SiH₂Cl₂/GaSb(110), clean surface, molecular adsorption, coverage 0.63 nm⁻² / r²SCAN+rVV10 (remark: at best metastable, as a reacted form is lower in r2SCAN+rVV10) / shortest bond from adsorbate Cl to surface Ga: 2.94 Å / largest change in Si-Cl bond length on adsorption: 0.032 Å / largest change in Si-H bond length on adsorption: -0.004 Å